Computed values

r2SCAN meta-GGA predicts that TaCrCo (space group Imma, #74) has a mean Bader charge on tantalum atoms of 0.82 e, a mean Bader charge on chromium atoms of 0.03 e and a mean Bader charge on cobalt atoms of -0.85 e.

r2SCAN meta-GGA gives ordered Mg₀.₅Zn₀.₅O (space group P3m1, #156) a mean Bader charge on magnesium atoms of 1.73 e, a mean Bader charge on zinc atoms of 1.26 e and a mean Bader charge on oxygen atoms of -1.50 e.

r2SCAN+rVV10 gives germanous oxide (space group Pbcm, #57) a mean Bader charge on germanium atoms of 1.31 e and a mean Bader charge on oxygen atoms of -1.31 e.

r2SCAN meta-GGA predicts that ScCu₂Zn₂ (space group I4/mmm, #139) has a mean Bader charge on scandium atoms of 1.62 e, a mean Bader charge on copper atoms of -0.78 e and a mean Bader charge on zinc atoms of -0.03 e.

r2SCAN+U gives Cu₂PtO₅ (space group C2/c, #15) a mean Bader charge on copper atoms of 1.34 e, a mean Bader charge on platinum atoms of 1.84 e and a mean Bader charge on oxygen atoms of -0.90 e.

r2SCAN meta-GGA gives Nd₂Hf₂O₅S₂ (space group I4/mmm, #139) a mean Bader charge on neodymium atoms of 2.09 e, a mean Bader charge on hafnium atoms of 2.68 e, a mean Bader charge on oxygen atoms of -1.38 e and a mean Bader charge on sulfur atoms of -1.33 e.

r2SCAN meta-GGA gives LiFeP (space group P4/nmm, #129) a mean Bader charge on lithium atoms of 0.88 e, a mean Bader charge on iron atoms of 0.41 e and a mean Bader charge on phosphorus atoms of -1.29 e.

r2SCAN+U predicts that FePtSbO6 (space group P-31c) has a mean Bader charge on iron atoms of 2.00 e, a mean Bader charge on platinum atoms of 1.64 e, a mean Bader charge on antimony atoms of 3.04 e and a mean Bader charge on oxygen atoms of -1.11 e.